Simulation summary

compound	functional	remark	Allen-Feldman thermal conductivity (600 K) [W/(m K)]
amorphous Zr76Si24 oxynitride with 32% N	r2SCAN+rVV10	a learned potential made the glass; this method failed its lab check; its conductivities tend to be low	1.12